DFT results

| Crystal | Space group | Theory | Net magnetic moment [μB per atom] |
|---|---|---|---|
| TlOCl | Pmmn, orthorhombic | HSE06+D3 | 0.00 |
| AgCuRu$_2$O$_6$ | Immm, orthorhombic | r2SCAN | 0.30 |
| Co$_5$Pd$_{13}$Sn$_2$ | P4/mmm, tetragonal | PBE | 0.62 |
| NO2 | P-1 | r²SCAN+D4 | 0.00 |
| Ba$_3$Sn$_2$O$_5$(OH)$_4$ | C2, monoclinic | r²SCAN+rVV10 | 0.00 |
| KBr$_2$ | I4/mmm, tetragonal | r²SCAN+rVV10 | 0.00 |
| TiBr$_2$ | P-3m1, trigonal | r²SCANh | 0.00 |
| MgNiPb$_2$ | Cmcm, orthorhombic | r2SCAN | 0.00 |
| MnP2O7 | P21 | r²SCAN+rVV10 | 0.00 |
| KScSe$_2$ | R-3m, rhombohedral | r2SCAN | 0.00 |
| Li$_7$Ag$_5$S$_6$ | C2, monoclinic | r²SCAN+rVV10 | 0.00 |
| GaPaCl$_6$ | R3, rhombohedral | r2SCAN | 0.00 |
| Ca2MnTeO6 | Fm-3m | r²SCAN+U | 0.00 |
| AgZnPS4 | Pna21 | r2SCAN | 0.00 |
| Cs$_2$UO$_2$Br$_4$ | P2$_1$/c, monoclinic | r2SCAN | 0.00 |
| Na$_4$HgTl | Fmmm, orthorhombic | r2SCAN | 0.00 |